{"formula": "CoBe₂", "sg": "P-62m", "xc": "r2SCAN", "formation energy per atom [eV/atom]": -0.2}
{"formula": "Rb₂ErGaF₆", "sg": "Fm-3m", "case": "gap: G0W0", "xc": "the Bethe-Salpeter equation (on r2SCAN's bands)", "Bethe-Salpeter binding energy Eb of the first singlet exciton [eV]": 1.309, "splitting between the lowest singlet and the lowest bright exciton [meV]": 0.000, "splitting between the lowest singlet and the first non-dark singlet [meV]": 0.000, "total oscillator strength of the lowest bright exciton [per nm³]": 7.88, "oscillator strength of the first bright exciton along its strongest polarization direction [per nm³]": 7.9, "ΔEST [meV]": 1528.6}
{"formula": "Mn₃BeSi₄", "sg": "P4/mmm", "xc": "PBEsol", "logarithmic average phonon frequency ω_log [meV]": 26.2, "clean-limit London penetration depth [nm]": 83, "clean-limit coherence length [nm]": 2274, "λ⟨ω²⟩ [meV²]": 327}
{"formula": "Cs₂BeTiO₄", "sg": "F-43m", "xc": "r2SCAN", "bulk modulus B [GPa]": 92}
{"formula": "FeAl4N5", "sg": "I-4", "case": "temperature: 300", "xc": "Boltzmann equation in r2SCAN", "mean fractional phonon linewidth at T = 300 K from r²SCAN Boltzmann transport calculations [%]": 0.24, "r2SCAN BTE coherent share of κ_lat at 300 K [%]": 0.12}
{"formula": "LuGeAsTe₄", "sg": "Pnma", "xc": "r2SCAN", "formation energy per atom [eV/atom]": -0.5}
{"formula": "ScPb₃", "sg": "Pm-3m", "xc": "r2SCAN", "D_calc [g cm⁻³]": 10.12, "decomposition energy (negative if stable) [meV/atom]": 97, "atomization energy per atom [eV/atom]": 3.28, "total density of states (TDOS) at EF [per eV per atom]": 0.71}
{"formula": "YAu₂Sn", "sg": "Fm-3m", "xc": "r2SCAN", "bulk modulus B [GPa]": 99}